Q: What does PBE give for Cu$_{3}$PtAl$_{12}$ in #229?
A: The density is 4.858 g/cm³, the mean distance to the nearest neighbour is 2.756 Å, the lattice constant a is 7.857 Å, the mean distance from Cu to its 12 nearest neighbours is 2.769 Å and the mean distance from Pt to its 12 nearest neighbours is 2.803 Å.

Q: What does PBE give for Li$_{2}$ICl in #123?
A: The density is 3.225 g/cm³, the mean distance to the nearest neighbour is 2.795 Å, the mean distance from Cl to its 6 nearest neighbours is 2.831 Å and the mean distance from I to its 6 nearest neighbours is 2.831 Å.

Task: estimate the PBE result for Ni$_{3}$ZnPt$_{2}$ in #12.
Answer: density 13.45 g/cm³, mean distance to the nearest neighbour 2.605 Å, lattice constant a 8.256 Å, lattice constant b 3.778 Å, lattice constant c 5.238 Å and β of the conventional cell 107.3 °

Q: What does PBEsol give for InGa$_{2}$Al$_{3}$As$_{4}$P$_{2}$ in #1?
A: The density is 4.234 g/cm³, the mean distance to the nearest neighbour is 2.418 Å, the lattice constant a is 8.013 Å, the lattice constant b is 8.014 Å, the lattice constant c is 10.61 Å and the mean distance from As to its 4 nearest neighbours is 2.475 Å.